Computed values

Q: What does LAK on r²SCAN geometries give for an O atom (bonded to 1 In, 1 Ga and 1 Zn at 1.81 to 2.07 Å) in low-density amorphous InGaZnO4 (5.24 g/cm³) (defect-free quenched configuration #1) (remark: such values missed their lab check; a learned potential made the glass)?
A: The nuclear quadrupole coupling constant C_Q of ¹⁷O is 4.37 MHz.